DFT results

HSE06 run on zinc-blende BeSe (space group F-43m), (111) plane strained biaxially by -2% finished: volume = 16.5 Å³/atom
GGA-PBEsol run on Cu6InSn (space group P-6m2), -0.75% biaxial strain in the (0001) plane finished: volume = 13.7 Å³/atom
r²SCAN0 run on Ca2ZnGe (space group Fm-3m) finished: volume = 24.1 Å³/atom
GGA-PBEsol run on ScHfCoZn (space group P4mm), spin-polarized, FM finished: volume = 16.3 Å³/atom
HSE06 run on RbTlSc2S4 (space group P-6m2) finished: volume = 23.8 Å³/atom
MS1 run on Ba3FeSn2O9 (space group P-3m1), under 5 GPa finished: volume = 13.3 Å³/atom
r²SCAN run on IrPt2Ge4 (space group C2/m) finished: volume = 17.0 Å³/atom
HSE06 run on Cs2HAuI6 (space group I4/mmm) finished: volume = 43.1 Å³/atom
PET-OMAD-S+D3(BJ) (machine-learned potential) run on GaAl4AsSb4 (space group Imm2), under 4 GPa finished: volume = 25.2 Å³/atom
rev-vdW-DF2 run on Bi2SSeTe (space group Pm) finished: volume = 30.0 Å³/atom
LDA run on Bi3AlO (space group Pm-3m) finished: volume = 23.7 Å³/atom
GGA-PBEsol run on Zn7Sn (space group Fm-3m) finished: volume = 15.9 Å³/atom